First-principles data

Compound & Symmetry & System & Functional & Remark & Result \\
\hline
rhombohedral CdAlSbTe & R3m, no. 160 & point defect F$_\text{Te}$ & r2SCAN+rVV10 with HSE06 band edges & - & zero-phonon line for hole capture in charge state 0 1.02 eV; reorganisation energy λ for hole capture by a centre of charge 0 0.75 eV; average phonon energy for hole capture in charge state 0 10 meV; HR factor S, lower limit (h⁺ capture, charge state 0) 71.4; classical barrier ΔE$_b$ for non-radiative hole capture in the 0 charge state 0.02 eV \\
monoclinic AsSF & P2$_1$/m, no. 11 & point defect V$_\text{F}$ & r2SCAN+rVV10 with HSE06 band edges & further charges may be stable & ZPL energy for electron capture by the +1 charge state 2.22 eV; E$_{rel}$ (e⁻ capture at q = +1) 1.04 eV; ⟨ħω⟩ (e⁻ capture, initial q = +1) 17 meV; lower-bound estimate of the Huang–Rhys parameter S for electron trapping in charge state +1 61.7; classical NMP barrier (e⁻ capture, initial charge state +1) 0.34 eV; PL peak position for radiative electron capture by the +1 charge state 1.18 eV \\
orthorhombic BaAgScS$_3$ & Pnma, no. 62 & point defect Zr$_\text{Sc}$ & r2SCAN with HSE06 band edges & further charges may be stable & zero-phonon line for hole capture in charge state 0 1.46 eV; reorganisation energy λ for hole capture by a centre of charge 0 0.29 eV; average phonon energy for hole capture in charge state 0 31 meV; HR factor S, lower limit (h⁺ capture, charge state 0) 9.4; classical barrier ΔE$_b$ for non-radiative hole capture in the 0 charge state 1.19 eV; E$_{em}$ (radiative h⁺ capture, initial charge 0) 1.17 eV \\
monoclinic Ga$_2$S$_3$ & - & point defect P$_\text{S}$, crystallographic site 4a located at 0.36, 0.41, 0.12 & r2SCAN with HSE06 band edges & - & ZPL energy for electron capture by the 0 charge state 2.09 eV; E$_{rel}$ (e⁻ capture at q = 0) 0.59 eV; ⟨ħω⟩ (e⁻ capture, initial q = 0) 27 meV; lower-bound estimate of the Huang–Rhys parameter S for electron trapping in charge state 0 22.2; classical NMP barrier (e⁻ capture, initial charge state 0) 0.95 eV; PL peak position for radiative electron capture by the 0 charge state 1.50 eV \\
HfO2 & Pca21 & interstitial Mg & HSE06 & further charges may be stable & zero-phonon line for hole capture in charge state +1 5.00 eV; reorganisation energy λ for hole capture by a centre of charge +1 1.40 eV; average phonon energy for hole capture in charge state +1 56 meV; HR factor S, lower limit (h⁺ capture, charge state +1) 25.0; classical barrier ΔE$_b$ for non-radiative hole capture in the +1 charge state 2.31 eV; E$_{em}$ (radiative h⁺ capture, initial charge +1) 3.60 eV \\
tetragonal CaCuSF & P4/nmm, no. 129 & point defect F$_\text{S}$ & r2SCAN with HSE06 band edges & further charges may be stable & ZPL energy for electron capture by the +1 charge state 1.47 eV; E$_{rel}$ (e⁻ capture at q = +1) 1.02 eV; ⟨ħω⟩ (e⁻ capture, initial q = +1) 17 meV; lower-bound estimate of the Huang–Rhys parameter S for electron trapping in charge state +1 58.1; classical NMP barrier (e⁻ capture, initial charge state +1) 0.05 eV \\
cubic Cs$_2$GeCl$_6$ & Fm$\bar{3}$m, no. 225 & point defect S$_\text{Cl}$ & r2SCAN+rVV10 with HSE06 band edges & - & zero-phonon line for hole capture in charge state -1 2.68 eV; reorganisation energy λ for hole capture by a centre of charge -1 0.68 eV; average phonon energy for hole capture in charge state -1 30 meV; HR factor S, lower limit (h⁺ capture, charge state -1) 22.7; classical barrier ΔE$_b$ for non-radiative hole capture in the -1 charge state 1.48 eV; E$_{em}$ (radiative h⁺ capture, initial charge -1) 2.00 eV \\
wurtzite AlN & - & point defect Fe$_\text{Al}$ & r2SCAN with HSE06 band edges & - & zero-phonon line for hole capture in charge state -1 3.74 eV; reorganisation energy λ for hole capture by a centre of charge -1 0.62 eV; average phonon energy for hole capture in charge state -1 84 meV; HR factor S, lower limit (h⁺ capture, charge state -1) 7.4; classical barrier ΔE$_b$ for non-radiative hole capture in the -1 charge state 3.91 eV; E$_{em}$ (radiative h⁺ capture, initial charge -1) 3.12 eV \\
molybdenite (MoS$_2$) & P6$_3$/mmc, no. 194 & point defect Zr$_\text{Mo}$ & r2SCAN+rVV10 with HSE06 band edges & - & zero-phonon line for hole capture in charge state -2 0.77 eV; reorganisation energy λ for hole capture by a centre of charge -2 0.01 eV; E$_{em}$ (radiative h⁺ capture, initial charge -2) 0.76 eV; photoluminescence linewidth at 300 K for recombination of a valence-band hole with the defect in charge state -2 0.06 eV \\
monoclinic Ba$_3$Bi$_2$(PO$_4$)$_4$ & C2/c, no. 15 & point defect Bi$_\text{Ba}$, reduced coordinates (0, 0.05, 0.25), position 4e & r2SCAN with HSE06 band edges & - & zero-phonon line for hole capture in charge state 0 3.83 eV; reorganisation energy λ for hole capture by a centre of charge 0 1.54 eV; average phonon energy for hole capture in charge state 0 46 meV; classical barrier ΔE$_b$ for non-radiative hole capture in the 0 charge state 0.85 eV; E$_{em}$ (radiative h⁺ capture, initial charge 0) 2.29 eV; photoluminescence linewidth at 300 K for recombination of a valence-band hole with the defect in charge state 0 0.74 eV \\
monoclinic La$_2$SiO$_5$ & P2$_1$/c, no. 14 & point defect V$_\text{Si}$ & r2SCAN with HSE06 band edges & further charges may be stable & ZPL energy for electron capture by the -3 charge state 3.56 eV; E$_{rel}$ (e⁻ capture at q = -3) 1.78 eV; ⟨ħω⟩ (e⁻ capture, initial q = -3) 45 meV; lower-bound estimate of the Huang–Rhys parameter S for electron trapping in charge state -3 39.8; classical NMP barrier (e⁻ capture, initial charge state -3) 0.44 eV; PL peak position for radiative electron capture by the -3 charge state 1.78 eV \\
monoclinic La$_2$ZnPdO$_6$ & P2$_1$/c, no. 14 & substitutional vanadium impurity at the Zn site & r2SCAN with HSE06 band edges & further charges may be stable & zero-phonon line for hole capture in charge state +2 1.58 eV; reorganisation energy λ for hole capture by a centre of charge +2 0.41 eV; average phonon energy for hole capture in charge state +2 63 meV; HR factor S, lower limit (h⁺ capture, charge state +2) 6.4; classical barrier ΔE$_b$ for non-radiative hole capture in the +2 charge state 0.85 eV; E$_{em}$ (radiative h⁺ capture, initial charge +2) 1.18 eV \\